First-principles data

| compound | case | theory | remark | result |
|---|---|---|---|---|
| gas-phase reaction MgCpEt → MgCp + Et | - | PBE0-D3(BJ) | not checked against measurements | ΔH_diss(298 K) of the bond 224.6 kJ/mol; reaction entropy change at 298 K, 1 bar 158 J/(mol K) |
| gas-phase reaction Al(CH3)2Cp → Al(CH3)Cp + CH3 | - | a collision-limit estimate on ωB97M(2)//PBE0-D3(BJ) with Lindemann falloff | not checked against measurements | upper-limit log10 k (k in s⁻¹) at 300 °C with 100 Pa of N2 as bath gas -11.8 |
| InP(110) (clean surface) | C atom (bonded to 2 O and C) of intact adsorbed acetic acid, coverage 0.68 per nm² | PBEsol ΔSCF on r2SCAN+rVV10 geometries | not checked against measurements; less sure, as electrons probably drifted into a level that the hole pulls down | C 1s XPS chemical shift referenced to the C atom bonded to C and 2 O in the free AcOH molecule -1.76 eV |
| free-standing (110)-oriented film of polar orthorhombic HfO2 (Pmn21, 5 cation layers thick) | indexed on a 3.4 × 5.1 × 3.8 Å cell, bare | r2SCAN+rVV10 | not checked against measurements; the k-mesh can miss a band edge | electron affinity (EA) based on the bulk conduction band edge, averaged over the top and bottom surfaces 2.91 eV |
| amorphous Al2O3 bearing 7.2 OH groups per square nanometer | N atom (in C12H33HfN4; bonded to 2 C and Hf; one of 3 alike) of reacted Hf(NEtMe)4 (turned into C12H33HfN4 (with H from the slab, on O)), coverage 0.45 per nm² | PBEsol ΔSCF on r2SCAN+rVV10 geometries | its lab check passed, but had no case like this; one small patch, and a learned potential made the glass; the surface is metastable, as it has a lower form; other products may be lower | N 1s core ionization energy (relative to the vacuum level of the surface with no adsorbate, calibrated using one experimental peak) 403.01 eV |
| reaction AlCpCl* → Al(Cp)* + Cl* on Al/Co-terminated CoAl(110) | - | harmonic transition-state theory on optB88-vdW//rev-vdW-DF2 | the same calculation in rev-vdW-DF2 missed its lab check on barriers | lg(k_fwd/s⁻¹) at 200 °C 3.0; lg(k_fwd/s⁻¹) at 300 °C 4.6; lg(k_fwd/s⁻¹) at 400 °C 5.8; log₁₀(k_−1/s⁻¹), reverse step, per site with θ = 1 for each reacting adsorbate, T = 300 °C 5.6 |
| amorphous InGaZnO4 (cooled at 3 K/ps) | O atom (bonded to 2 Ga and 1 Zn; 3.15 Å from the defect) at an O vacancy (charge +2; the missing O was bonded to 1 In, 1 Ga and 1 Zn; nearest metals Zn at 2.3 Å, Zn at 2.8 Å, Ga at 3.0 Å, Ga at 3.0 Å and In at 3.2 Å) | HSE06 on r2SCAN geometries | such values missed their lab check; a learned potential made the glass | ¹⁷O quadrupole coupling constant (C_Q) -4.94 MHz |
| the gas-phase ion-pair formation e⁻ + Nb(O)Me → NbO⁺ + CH3⁻ + e⁻ | - | CCSD(T)//ωB97X-D3(BJ) | not checked against measurements; some of this molecule's thresholds have a large triples correction | thermochemical reaction threshold ΔE(0 K) 9.68 eV |
| amorphous indium-gallium oxide (1:5 In:Ga) | O atom (neighbours Ga at 1.90 Å (which has 5 O), Ga at 1.91 Å (4 O), Ga at 1.92 Å (3 O); 3.11 Å from the defect) at an O vacancy (charge +1; the missing O was bonded to 3 Ga; nearest metals Ga at 1.7 Å, Ga at 2.7 Å, Ga at 2.7 Å, Ga at 3.2 Å and Ga at 3.3 Å) | r2SCAN meta-GGA | not checked against measurements; a learned potential made the glass; this form is never the stable one in HSE06 | isotropic hyperfine interaction constant of the ¹⁷O nucleus -55.8 MHz; oxygen-17 principal hyperfine parameter A of smallest magnitude -47.1 MHz; ¹⁷O hyperfine principal value (intermediate in magnitude) -47.3 MHz; principal value of A(¹⁷O) with the largest magnitude -73.1 MHz |
| the aqueous cleavage of the B-N bond of B(OH)2-NHSiH3 (a cluster model of SiBN) by F⁻ | 3 further explicit waters, etchant at 1 mol/L, associative path | ωB97M-V/C-PCM//B3LYP-D4 | this method missed its lab check; the change with temperature is unreliable | per-bond log10 TST rate (rate in s⁻¹) for 1 M etchant at T = 80 °C 0.1 |
| Hf0.5Zr0.5O2 in the tetragonal P42/nmc structure with Sc replacing 6.25% of the cations, charge-balanced by vacancies on 1.56% of the O sites | clamped to the polar phase's (111) plane at 0% biaxial strain, in its own lowest orientation, one quasi-random Hf15Zr15Sc2O63 cell | HSE06 on r2SCAN+rVV10 geometries | not checked against measurements | computed band gap E_g (counting any defect levels) 5.67 eV |
| 5-layer stack of MoS2 in AbA BcB AbA BcB CaC stacking | sites lettered from the bottom, anions in capitals | r2SCAN+rVV10 | not checked against measurements | binding energy per pair of adjacent layers 22.13 meV Å⁻² |
| sublimation Zr2(C8H13O3)2(OiPr)6(s) → Zr2(C8H13O3)2(OiPr)6(g) (C8H13O3 has SMILES CC([O-])=CC(=O)OC(C)(C)C) | molecular crystal, space group P-1, 2 formula units per primitive cell | PBE0-D4//rev-vdW-DF2 | the same calculation in rev-vdW-DF2 missed its lab check on differences between like compounds | sublimation energy excluding zero-point and thermal contributions 150.1 kJ/mol; molar sublimation enthalpy Δ_subH_m(298 K) 147.2 kJ/mol; D4 dispersion contribution to the static sublimation energy 180.1 kJ/mol |
| bare W(110) | reaction Mo(CO)6 → Mo(CO)5* + CO* at a full inhibitor layer of benzenethiol (bound by PhSH → C6H5* + S* + ½ H2; 2.0 per nm²), less one molecule per cell,, 1.48 nm² cell, gas at 10 Pa | transition-state theory on optB88-vdW//r2SCAN+rVV10 | not checked against measurements; an upper limit; with estimated vibrations | log10 of the reactive uptake coefficient at 250 °C 0.0 |
| gas-phase reaction Hf(GeH3)(NMe2)3 → Hf(NMe2)3 + GeH3 | - | a collision-limit estimate on PBE0-D3(BJ) | not checked against measurements | upper bound on log10(k∞/s⁻¹) at 200 °C -14.0; upper bound on log10(k∞/s⁻¹) at 300 °C -8.4; upper bound on log10(k∞/s⁻¹) at 400 °C -4.4 |
| α-cristobalite SiO2(101) with 2.4 OSiMe3 and 2.4 OH per nm² | C atom (in C3H9Si; bonded to 3 H and Si; one of 3 alike) of the adsorbed product of the step O-H* + SiMe3(NMe2) → O-SiMe3* + HNMe2, coverage 0.61 per nm² | r2SCAN on r2SCAN+rVV10 geometries | one of several forms of this termination; the product may have lower forms | net Bader charge of the carbon atom in the ground state -0.79 e; C Bader charge (core-hole state, incl. hole charge) -1.43 e; screening electrons gained by the adsorbate with the core hole (Bader count, which overstates charge transfer) 0.10; initial-state C 1s CLS range over like atoms (max − min) 0.21 eV |